ωB97M-V//ωB97X-D3(BJ) run on gas-phase ion-pair formation e⁻ + InCl2(iPr-amd) → InCl(iPr-amd)⁺ + Cl⁻ + e⁻, iPr-amd: N,N'-diisopropylacetamidinato (remark: not checked against measurements) finished: E_th (thermochemical, 0 K) = 6.73 eV
r²SCAN run on GaAlAs2 (P-4m2) with O on 1.56% of the As sites (3.4×10²⁰ cm⁻³), ordered alloy, periodic array of neutral dopants, at the undoped r2SCAN lattice, site symmetry mm2, no spin-orbit coupling (remark: not checked against measurements; another form is close in energy, and other methods may prefer it) finished: calculated ⟨E⟩ − E_v of the minority-spin impurity band in the bandgap = 1.35 eV, calculated lowest energy of the in-gap impurity band in the minority-spin channel with respect to the valence band edge = 0.98 eV, calculated highest energy of the dopant-induced gap band in the minority spin channel with respect to the VBM = 1.51 eV, degree of filling of the minority-spin dopant band in the forbidden gap = 2 %, O-projected weight of the in-gap impurity band (minority spin) = 7 %, percentage of the dopant-induced minority-spin band in the gap residing on the atoms next to oxygen = 40 %
r2SCAN+rVV10 run on Al2O3 (amorphous, initially bare) after O → S substitution at 14.4 nm⁻², 1.11 nm² cell (remark: a rebuilt layer, which a real surface needn't reach; from a provisional projection; one patch of a glass that a learned potential made; the slab may be too thin) finished: initial-state average ICOHP of the back bonds to O left unbroken, for surface Al that gains 1 added S neighbors = -5.58 eV, average Al-O back-bond ICOHP after surface modification (unbroken bonds, surface Al with 1 added S) = -5.32 eV
rev-vdW-DF2 run on SnO (tin monoxide) [P4/nmm, No. 129], litharge structure, in tension along [001], other stresses relaxed (remark: not checked against measurements) finished: engineering tensile strain at peak stress = 15 %
r²SCAN run on VSi2 [P6222], interstitial S, most stable site, S next to 4 Si and 4 V finished: closest S-Si contact = 2.19 Å, closest S-V contact = 2.49 Å, S offset from the nearest ideal Si position = 1.66 Å
HISS run on ZrSiO4 [I41/amd], N on O's site, net spin 2 μB at charge +3 and 1 μB at charge +2, in a metastable form at charge +2 (remark: one charge is never the lowest (negative U); the same atoms are lower as another defect; this method missed its lab check) finished: charge-state transition level (3+/2+) referenced to the VBM = 2.30 eV, charge-state transition level (3+/2+) under the CBM = 5.11 eV
HSE06-D3//r2SCAN+rVV10 run on CF2 adsorbed at the bare (110) facet of GaP, coverage 0.80 per nm², intact (remark: the same calculation in r2SCAN+rVV10 missed its lab check; a bond of the surface opens) finished: energy of adsorption, negative when adsorption is favorable = -1.31 eV
RPBE run on bcc Mo Σ5 (210)[001] symmetrical tilt grain boundary with Rh impurity, one solute atom per 0.89 nm² (remark: the same calculation in r2SCAN missed its lab check) finished: segregation energy at the preferred site with respect to the substitutional position in bulk Mo (negative = exothermic) = -1.10 eV
HSE06 ΔSCF on r2SCAN+rVV10 geometries run on hydroxylated ZnO(10-10) surface of wurtzite with 3.0 terminal OH, 3.0 bridging OH and 3.0 H2O molecules per nm², Si atom (in C3H9Si; bonded to 3 C, and to O of the surface) of the adsorbed product of the step O-H* + SiMe3(NMe2) → O-SiMe3* + HNMe2, coverage 0.75 per nm² (remark: not checked against measurements; the product may have lower forms) finished: Si 2p3/2 core-level shift relative to Si bonded to N and 3 C in gas-phase SiMe3(NMe2) = -0.76 eV
r2SCAN+rVV10 run on α-cristobalite SiO2(101) surface with a single-silanol density of 4.9 nm⁻², reaction O-Mn(EtCp)* + HCOOH → O-Mn(O2CH)* + EtCpH (co-reactant's ligand exchange; following O-H* + Mn(EtCp)2 → O-Mn(EtCp)* + EtCpH; the grafted Mn is bonded to one O and one OH of the surface), 1.63 nm² cell (remark: this method missed its lab check on barriers) finished: transition-state energy relative to the adsorbed state = 0.42 eV, ΔE_TS with reactants at infinite separation as reference = -0.63 eV, E_b,rev referenced to the adsorbed products = 0.72 eV, energetic span δE, max(E_j − E_i) with state j after state i, desorption included = 0.93 eV
optB88-vdW//rev-vdW-DF2 run on Ru(hfac)2(CO)2 adsorbed on Ru(0001) precovered with 23.9 B per nm², 1.59 nm² cell, hfac: hexafluoroacetylacetonate (remark: the same calculation in rev-vdW-DF2 missed its lab check on clean surfaces; the search may have missed a lower arrangement of the layer) finished: E_ad (negative = bound) = -1.37 eV
LAK on r2SCAN geometries run on In-Zn-O in the amorphous phase (In:Zn at. ratio 2:1), O atom (bonded to 2 In and 2 Zn; 2.80 Å from the defect) at an O vacancy holding one H (charge +1; as H on metal; the missing O was bonded to 2 In and 2 Zn; nearest metals Zn at 1.8 Å, Zn at 2.0 Å, In at 2.1 Å, In at 3.0 Å and In at 3.7 Å) (remark: such values missed their lab check; a learned potential made the glass; includes a lasting rearrangement of the glass; the sign means little, as η is near 1) finished: ¹⁷O QCC (C_Q) = 2.24 MHz
rev-vdW-DF2 run on dissociation of adsorbed CH3CN into adsorbed CH2CN and H on Al/Co-terminated CoAl(110) with 14.3 preadsorbed Al atoms per nm², 0.91 nm² cell (remark: this method missed its lab check on clean surfaces' barriers) finished: activation energy from the adsorbed reactant = 0.97 eV, reverse barrier referenced to the products adsorbed separately = 1.29 eV, transition-state energy relative to the gas-phase reactant = -0.42 eV, ΔE_TS relative to the clean surface (gas-phase reference for both) = 0.34 eV
r2SCAN+rVV10//rev-vdW-DF2 run on fragmentation of adsorbed TiF4 into adsorbed TiF3 and one fluorine adatom on the Si-terminated (111) face of C54 TiSi2 precovered with hydrogen at an areal density of 17.6 atoms/nm², 1.36 nm² cell (remark: the same calculation in rev-vdW-DF2 missed its lab check on clean surfaces' barriers; the surface itself rearranges; the layer has a lower arrangement that the search missed; the layer rearranges into a higher form than its reference, and a lower one may exist; the search may have missed a lower arrangement of the layer; may include a further rebuilding of the surface) finished: activation energy from the adsorbed reactant = 0.88 eV
r²SCAN run on Σ3 (111)[1-10] symmetric tilt grain boundary of CsCl-structured NiAl with substitutional Ti on Ni sites, 7.04 solute atoms per nm² (remark: the solute changed the boundary's structure) finished: min. Ti-Ni interatomic distance, d_min = 2.62 Å, min. Ti-Al interatomic distance, d_min = 2.70 Å, net Bader charge of the Ti solute atom = 1.23 e, Δδ_n (normal expansion, relative to clean GB) = 0.42 Å
r²SCAN run on In-Ga-O in the amorphous phase (In:Ga at. ratio 1:1), Ga atom (bonded to 5 O; 3.04 Å from the defect) at an O vacancy with one H 2.1 Å away (charge -1; as H on metal; the missing O was bonded to 2 In and 1 Ga; the metals nearest to the vacant site are Ga at 1.6 Å, In at 2.0 Å, In at 2.2 Å, In at 3.7 Å and Ga at 3.7 Å) (remark: such values missed their lab check; a learned potential made the glass; it may ionize in a larger cell; metals trap two of the electrons, and in HSE06 such forms are almost never as stable as charge +1; the sign means little, as η is near 1) finished: C_Q(⁷¹Ga) = 9.7 MHz, EFG tensor asymmetry = 0.92
HSE06 on r2SCAN+rVV10 geometries run on 6-layer WS2 slab in AbA CaC AbA BcB AbA BcB registry, sites lettered from the bottom, anions in capitals (remark: not checked against measurements) finished: layer 6 contribution to the VBM (layers counted from the bottom) = 5 %, CBM at K vs. vacuum (top surface) = -3.900 eV, projected weight of the lowest-energy conduction band state on layer 1 from the bottom = 0.00 %, projected weight of the lowest-energy conduction band state on layer 2 from the bottom = 100 %, projected weight of the lowest-energy conduction band state on layer 3 from the bottom = 0.00 %, projected weight of the lowest-energy conduction band state on layer 4 from the bottom = 0.00 %
r2SCAN-D4//rev-vdW-DF2 run on sublimation 1/2 Cd2(C7H14NS2)4(s) → CdC14H28N2S4(g) (C7H14NS2 has SMILES CC(C)N(C(=S)[S-])C(C)C), molecular crystal, space group P21/c, 2 formula units per primitive cell (remark: the same calculation in rev-vdW-DF2 missed its lab check on differences between like compounds) finished: sublimation energy excluding zero-point and thermal contributions = 167.9 kJ/mol, solid-to-gas enthalpy change at 298 K = 164.6 kJ/mol
transition-state theory on rev-vdW-DF2//r2SCAN+rVV10 run on (0001) surface of β-Si3N4 terminated by F (6.0 nm⁻²) and NH (6.0 nm⁻²), etch step (*N)2SiF2 + H2O(g) → (*N)SiF2(OH) + *NH (H2O breaking the Si-N back bond; once the site has reacted with 1 HF; the site also has a dative bond to *NH2), 1.50 nm² cell (remark: r2SCAN+rVV10 missed its lab check on barriers; a higher saddle may lie on the way; a lower path may exist) finished: log10 of the forward rate per vacant site (s⁻¹) from the gas at a reactant partial pressure of 1 Torr and 25 °C = -11.5, log10 of the forward rate per vacant site (s⁻¹) from the gas at a reactant partial pressure of 1 Torr and 250 °C = -6.0, log10 of the forward rate per vacant site (s⁻¹) from the gas at a reactant partial pressure of 1 Torr and 600 °C = -3.1, log10 k (k in s⁻¹, reaction from the adsorbed state, 25 °C) = -7.2, log10 k (k in s⁻¹, reaction from the adsorbed state, 250 °C) = 0.4, log10 k (k in s⁻¹, reaction from the adsorbed state, 600 °C) = 4.3
r2SCAN with HSE06 band edges run on Pb2ZrTiO6 (PZT 50/50) [R3m, No. 160], Ag at an interstitial site, in the growth that favours it most, with chemical potentials relative to the elements of 0 eV for Ag (remark: a lower state may be missing; not converged with the cell's size; not checked against measurements) finished: defect formation energy of the 0 charge state for E_F at the valence band edge = 4.41 eV
DD-r2SCAN run on c-indium(III) oxide, O-Ga pair (O_i–Ga_In), in its lowest form at each charge (remark: not checked against measurements) finished: charge-state transition level (2+/+) referenced to the VBM = 0.91 eV, pressure coefficient of the (+2/+1) transition level relative to the valence band maximum = -30 meV/GPa, pressure derivative of the (+2/+1) level depth below the conduction-band minimum = 66 meV/GPa
BEEF-vdW on rescaled rev-vdW-DF2 geometries run on Ir_Co defect 0.9 Å beneath the Co/Si-terminated (100) surface of CoSi (remark: the same calculation in rev-vdW-DF2 missed its lab check on pure metals; the clean slab may be magnetic) finished: Ir_Co defect formation energy (μ_Ir from solid Ir, μ_Co from ferromagnetic bulk Co) = -0.25 eV
HSE06 run on monoclinic hafnia, H-Nb pair (H_i–Nb_Hf), charge +1, spin 1/2, about C1 symmetry, nucleus: Hf with 7 O at 2.04 to 2.24 Å, 3.52 Å from the atom with the most spin (remark: hardly checked against measurements for such a metal; the isotropic part lacks core polarization) finished: A_iso(¹⁷⁷Hf) = 12.0 MHz, axial part (A∥ − A_iso)/2 of the ¹⁷⁷Hf hyperfine tensor = 0.50 MHz
r²SCAN run on GaAs (gallium arsenide), H-S pair (H_i–S_As), charge 0 (remark: such values missed their lab check; one k-point can split like atoms by about 0.3 eV) finished: initial-state As 3d core-level shift (CLS) in binding energy vs. pristine bulk, mean over 3 atoms 2.6 Å from the defect centre = -0.14 eV, initial-state As 3d core-level shift (CLS) in binding energy vs. pristine bulk, mean over 3 atoms 4.7 Å from the defect centre = -0.08 eV, As 3d initial-state CLS (binding-energy scale, perfect-crystal reference) of one atom at a distance of 6.2 Å from the defect centre = 0.06 eV